Computed values

Au13Cu2 (space group P-1); r2SCAN+SOC; DOS near EF (about ±0.4 eV): 0.291 states/eV per atom
InOTi3 (space group #63); r2SCAN+D3(BJ)-ATM; DOS near EF (about ±0.4 eV): 0.592 states/eV per atom
IrBi2O6 (space group Pc); HISS; DOS near EF (about ±0.4 eV): 0.182 states/eV per atom
1T-SiTe2 (space group P-3m1), Se substituting for Si, 5.56% Se; rVV10 (remark: doubtful: the k-mesh, or the interpolation on it, may be too coarse); DOS near EF (about ±0.4 eV): 0.516 states/eV per atom
Mo2Si4TiZr (space group #25), neutral oxygen at an interstitial site (O_i), 32-atom cell; r²SCAN; DOS near EF (about ±0.4 eV): 0.579 states/eV per atom
Al4Ni3Rh (space group #123); r²SCAN; DOS near EF (about ±0.4 eV): 0.403 states/eV per atom
AsB3In3P5 (space group #156), cadmium dopant on an indium site (Cd_In) (site 2 of 3), 1 in 9; HSE; DOS near EF (about ±0.4 eV): 0.083 states/eV per atom
AgCuO2 (space group #194), neutral silver vacancy (V_Ag), 32-atom cell; r2SCAN+rVV10; DOS near EF (about ±0.4 eV): 0.295 states/eV per atom; spin polarisation in the vicinity of the Fermi level: 71.03 %; total spin moment per cell: 14.98 μB; largest single-site spin moment (m_max): 0.969 μB
AlHf2N MAX phase, neutral nitrogen self-interstitial (N_i), 32-atom cell; AM05; DOS near EF (about ±0.4 eV): 0.360 states/eV per atom
Co8Ir3Rh5 (space group #156); r2SCAN+rVV10; DOS near EF (about ±0.4 eV): 0.963 states/eV per atom; spin polarisation in the vicinity of the Fermi level: -29.01 %; largest single-site spin moment (m_max): 2.136 μB
Al2InIr2NiTi3 (space group #38), neutral aluminum vacancy (V_Al), 27-atom cell; r2SCAN+rVV10; DOS near EF (about ±0.4 eV): 0.488 states/eV per atom
CaPd9Zr2 (space group #123), neutral zirconium vacancy (V_Zr), 24-atom cell; HISS; DOS near EF (about ±0.4 eV): 0.337 states/eV per atom
PdTe (space group #160); rev-vdW-DF2; DOS near EF (about ±0.4 eV): 0.480 states/eV per atom
Mo3S4Te4V (space group #6); r2SCAN+D3(BJ)-ATM; DOS near EF (about ±0.4 eV): 0.329 states/eV per atom
Ca2PdSi3Zn4 (space group #115); HSE; DOS near EF (about ±0.4 eV): 0.251 states/eV per atom
C2Fe5V (space group #4); GGA-PBEsol; DOS near EF (about ±0.4 eV): 1.099 states/eV per atom; spin polarisation in the vicinity of the Fermi level: -2.90 %; largest single-site spin moment (m_max): 1.047 μB; mixing energy relative to V3C and Fe3C in the Pnma structure: -46.98 meV/atom